First-principles data

With derived from r2SCAN+rVV10, and from the RPA on the lowest face (on RPBE's orbitals, with r2SCAN+rVV10's relaxation), we obtain for NaSbSe2 (R-3m) a RPA-based ideal brittle fracture toughness K_G of 0.188 MPa √m.
Calculations on CsSm₂CuSe₄ (Cmcm) with HSE06 hybrid DFT (remark: 4f levels left out) yield a calculated lowest direct bandgap of 1.80 eV and a bandgap calculated with spin–orbit coupling (SOC) of 1.65 eV.
Calculations on CaHf₂Ir₃ (P4/mmm) with r2SCAN meta-GGA yield an atomic volume of 18.4 Å3/atom.
Calculations on platinum(II,IV) oxide (Pt₃O₄) (Pm3̄n) with r2SCAN meta-GGA yield a shear modulus of 63 GPa and an elastic modulus (E) of 173 GPa.
Calculations on ScZr₃Co₂ (Fd3̄m) with r2SCAN meta-GGA yield a K_0 of 102 GPa.
With r2SCAN+rVV10, we obtain for a neutral Va_Ag center in Ag₂InGaS₄ (I4̄) (Ag-rich) a defect formation energy of 1.01 eV.
With r2SCAN meta-GGA, we obtain for the (100) surface plane of BST50 (BaSrTi₂O₆) (I4mm) a surface energy per unit area of 1.15 J m-2.
With r2SCAN meta-GGA, we obtain for FeCo₅Ga₂ (I4/mmm) an atomic volume of 11.6 Å3/atom.
Calculations on KSrNb₂O₆ (P4/mmm) with r2SCAN meta-GGA yield a density of 5.24 g/cm3, a ΔE vs. competing phases of -17 meV atom⁻¹, a crystal binding energy relative to isolated atoms of 6.24 eV per atom and a density of states at the Fermi level of 0.18 per eV per atom.
Calculations on CdAl4P4Se (Cm) with r2SCAN+rVV10 yield a K_0 of 83 GPa.
With HSE06 hybrid DFT, we obtain for CdZn₃Se₄ (P4̄3m) an atomic volume of 24.5 Å3/atom.
Calculations on SrCu₃Si₂ (C2/m) with r2SCAN meta-GGA yield a density of 5.55 g/cm3, a ΔE vs. competing phases of 54 meV atom⁻¹, a crystal binding energy relative to isolated atoms of 4.08 eV per atom and a density of states at the Fermi level of 0.40 per eV per atom.
With HSE06 with spin-orbit coupling where it matters, at 300 K, we obtain for zincblende GeSi a HSE06 density-of-states hole mass m_dh of 0.53 m_e.
Calculations on a Pᵢ center in Mg₂ZnTe₃ (Cc) with r2SCAN+rVV10 yield a binding energy of a single interstitial P atom of -2.37 eV, a V(host + one P atom) − V(host) of 20.8 Å³ and a difference in total cell magnetic moment (with minus without one interstitial P atom) of 1 μB.
With r2SCAN+D4, we obtain for LiBiBr₄ (C2/m) a K_0 of 14 GPa.
With r2SCAN meta-GGA, we obtain for the (101̄1) surface plane of SrMg₂Sb₂ (P3̄m1) an E_vac − E_VBM of 4.01 eV.
With r2SCAN meta-GGA, we obtain for Zn₂GeSe₄ (I4̄2m) a density of 5.02 g/cm3, a ΔE vs. competing phases of 10 meV atom⁻¹ and a crystal binding energy relative to isolated atoms of 3.03 eV per atom.
With a search for surface states (r2SCAN+rVV10), we obtain for Cd₈Te₇S (F4̄3m) a calculated extent of unoccupied surface states into the band gap of 0.00 eV, a calculated extent of occupied surface states into the band gap of 0.00 eV and a calculated total in-gap energy width of surface states of 0.00 eV.
With r2SCAN meta-GGA, we obtain for the (010) surface of Mg5Zn6 (Cmmm) a surface energy per unit area of 0.88 J m-2.
With r2SCAN meta-GGA, we obtain for Ca7Sn16IrO32 (P1) a shear modulus of 38 GPa and an elastic modulus (E) of 97 GPa.
Calculations on Cu₂Al₂TeSe₃ (C2) with r2SCAN meta-GGA yield a ΔE_f of -0.66 eV per atom.
With r2SCAN meta-GGA, we obtain for Sc₃Se (Cmcm) a shear modulus of 48 GPa and an elastic modulus (E) of 119 GPa.
With r2SCAN+rVV10, we obtain for Sb₄Se₃S₃ (Pmc2₁) a shear modulus of 16 GPa and an elastic modulus (E) of 42 GPa.
Calculations on OII-hafnium oxide (bands: hse06, direction: fastest, kelvin: 300, field: 100, length: 50) with ensemble Monte Carlo (on r2SCAN's valleys corrected by HSE06) yield an electron ⟨v⟩ over the first 50 nm travelled at F = 100 kV/cm of 0.52 10⁷ cm/s and an electron drift mobility in the field direction from Monte Carlo simulation of 75 cm2/V·s.